3C-silicon carbide [F-43m], O_C-V_Si pair, 3C polytype, charge -1, spin 1/2, about Cs symmetry, nucleus: C with 3 Si at 1.78 to 1.80 Å, 3.31 Å from the atom with the most spin, mean of 2 alike; DD-PBE0 on HSE06 geometries; ¹³C isotropic hyperfine parameter a_iso 26.4 MHz; ¹³C anisotropic hyperfine parameter b (A∥ = a + 2b) 7.16 MHz; integrated spin magnetization in the atom's Voronoi volume 0.078 electrons